Task: estimate the r2SCAN shifted to the HSE06 gap result for Al2 Ba2 Cs1 F11 [#139].
Answer: photon energy hν at the 1 per micron onset of direct absorption 9.69 eV, theoretical onset energy in excess of the band gap Eg 0.22 eV, photon energy hν at the 10 per micron onset of direct absorption 10.51 eV, absorption coefficient at 589 nm from direct transitions 0.00 per μm and ideal solar cell efficiency η (thickness L = 0.5 μm, direct absorption) 0.0 %

Task: estimate the r2SCAN shifted to the HSE06 gap result for Cs2PdClF3 [Amm2].
Answer: photon energy hν at the 1 per micron onset of direct absorption 4.32 eV, theoretical onset energy in excess of the band gap Eg 0.42 eV, photon energy hν at the 10 per micron onset of direct absorption 5.84 eV, absorption coefficient at 589 nm from direct transitions 0.00 per μm and ideal solar cell efficiency η (thickness L = 0.5 μm, direct absorption) 0.0 %

Q: What does r2SCAN shifted to the HSE06 gap give for C1 Cd1 F1 O3 Rb1 [#187]?
A: The photon energy hν at the 1 per micron onset of direct absorption is 5.35 eV, the theoretical onset energy in excess of the band gap Eg is 1.76 eV, the photon energy hν at the 10 per micron onset of direct absorption is 6.06 eV, the absorption coefficient at 589 nm from direct transitions is 0.00 per μm and the ideal solar cell efficiency η (thickness L = 0.5 μm, direct absorption) is 0.0 %.

Task: estimate the r2SCAN shifted to the HSE06 gap result for Al1 O3 Sn1 [#162].
Answer: photon energy hν at the 1 per micron onset of direct absorption 3.49 eV, theoretical onset energy in excess of the band gap Eg 0.02 eV, photon energy hν at the 10 per micron onset of direct absorption 4.36 eV, absorption coefficient at 589 nm from direct transitions 0.00 per μm and ideal solar cell efficiency η (thickness L = 0.5 μm, direct absorption) 1.3 %

Q: What does r2SCAN+rVV10 shifted to the HSE06 gap give for Se6 Sn1 Sr5 [#12]?
A: The photon energy hν at the 1 per micron onset of direct absorption is 3.20 eV, the theoretical onset energy in excess of the band gap Eg is 0.51 eV, the photon energy hν at the 10 per micron onset of direct absorption is 3.58 eV, the absorption coefficient at 589 nm from direct transitions is 0.00 per μm and the ideal solar cell efficiency η (thickness L = 0.5 μm, direct absorption) is 2.6 %.

Q: What does r2SCAN+rVV10 shifted to the HSE06 gap give for BeC₄O₄·4H₂O [#63]?
A: The photon energy hν at the 1 per micron onset of direct absorption is 4.78 eV, the theoretical onset energy in excess of the band gap Eg is 0.16 eV, the photon energy hν at the 10 per micron onset of direct absorption is 5.53 eV, the absorption coefficient at 589 nm from direct transitions is 0.00 per μm and the ideal solar cell efficiency η (thickness L = 0.5 μm, direct absorption) is 0.0 %.

Q: What does r2SCAN+rVV10 shifted to the HSE06 gap give for C₇H₅Cl₂NO [#9]?
A: The photon energy hν at the 1 per micron onset of direct absorption is 4.79 eV, the theoretical onset energy in excess of the band gap Eg is 0.16 eV, the photon energy hν at the 10 per micron onset of direct absorption is 4.79 eV, the absorption coefficient at 589 nm from direct transitions is 0.00 per μm and the ideal solar cell efficiency η (thickness L = 0.5 μm, direct absorption) is 0.0 %.

Task: estimate the r2SCAN+rVV10 shifted to the HSE06 gap result for nickel perchlorate (Ni(ClO₄)₂) [#148].
Answer: photon energy hν at the 1 per micron onset of direct absorption 5.66 eV, theoretical onset energy in excess of the band gap Eg 0.15 eV, photon energy hν at the 10 per micron onset of direct absorption 5.95 eV, absorption coefficient at 589 nm from direct transitions 0.00 per μm and ideal solar cell efficiency η (thickness L = 0.5 μm, direct absorption) 0.0 %

Task: estimate the r2SCAN+rVV10 shifted to the HSE06 gap result for Ba4 Ca1 Cl10 [#166].
Answer: photon energy hν at the 1 per micron onset of direct absorption 6.93 eV, theoretical onset energy in excess of the band gap Eg 0.48 eV, photon energy hν at the 10 per micron onset of direct absorption 7.33 eV, absorption coefficient at 589 nm from direct transitions 0.00 per μm and ideal solar cell efficiency η (thickness L = 0.5 μm, direct absorption) 0.0 %

Task: estimate the r2SCAN shifted to the HSE06 gap result for Ca2Cu(PO4)2 [P-1].
Answer: photon energy hν at the 1 per micron onset of direct absorption 4.91 eV, theoretical onset energy in excess of the band gap Eg 0.59 eV, photon energy hν at the 10 per micron onset of direct absorption 5.04 eV, absorption coefficient at 589 nm from direct transitions 0.00 per μm and ideal solar cell efficiency η (thickness L = 0.5 μm, direct absorption) 0.0 %

Q: What does r2SCAN+rVV10 shifted to the HSE06 gap give for RbSCN [Pnma]?
A: The photon energy hν at the 1 per micron onset of direct absorption is 5.70 eV, the theoretical onset energy in excess of the band gap Eg is 0.51 eV, the photon energy hν at the 10 per micron onset of direct absorption is 6.03 eV, the absorption coefficient at 589 nm from direct transitions is 0.00 per μm and the ideal solar cell efficiency η (thickness L = 0.5 μm, direct absorption) is 0.0 %.

Task: estimate the r2SCAN+rVV10 shifted to the HSE06 gap result for Er1 H2 I4 Tm1 [#187] (remark: 4f levels left out).
Answer: photon energy hν at the 1 per micron onset of direct absorption 4.14 eV, theoretical onset energy in excess of the band gap Eg 0.47 eV, photon energy hν at the 10 per micron onset of direct absorption 4.21 eV, absorption coefficient at 589 nm from direct transitions 0.00 per μm and ideal solar cell efficiency η (thickness L = 0.5 μm, direct absorption) 0.0 %